Ag3Ga2AlSe6 (I-4); r2SCAN; (s11 + s12) at T = 0 K: 19.4 1/TPa; 0 K compliance matrix element S13: -14.4 1/TPa; 0 K compliance matrix element S33: 36.6 1/TPa
LaCoAl4 (Pmma); r2SCAN; 0 K compliance matrix element S11: 7.41 1/TPa; 0 K compliance matrix element S22: 6.61 1/TPa; 0 K compliance matrix element S33: 8.46 1/TPa; 0 K compliance matrix element S12: -2.01 1/TPa; 0 K compliance matrix element S13: -1.46 1/TPa; 0 K compliance matrix element S23: -1.98 1/TPa
β-Ta (P42/mnm); r2SCAN; (s11 + s12) at T = 0 K: 3.34 1/TPa; 0 K compliance matrix element S13: -1.63 1/TPa; 0 K compliance matrix element S33: 4.76 1/TPa
As2F2OSr2Ti2 (I4/mmm); r2SCAN; (s11 + s12) at T = 0 K: 4.81 1/TPa; 0 K compliance matrix element S13: -2.13 1/TPa; 0 K compliance matrix element S33: 12.4 1/TPa
B2C2Sc (Pbam); r2SCAN; 0 K compliance matrix element S11: 1.63 1/TPa; 0 K compliance matrix element S22: 1.56 1/TPa; 0 K compliance matrix element S33: 4.09 1/TPa; 0 K compliance matrix element S12: -0.29 1/TPa; 0 K compliance matrix element S13: -0.15 1/TPa; 0 K compliance matrix element S23: -0.25 1/TPa
Sb4Te3 (R-3m); r2SCAN+rVV10; (s11 + s12) at T = 0 K: 13.9 1/TPa; 0 K compliance matrix element S13: -9.86 1/TPa; 0 K compliance matrix element S33: 44.2 1/TPa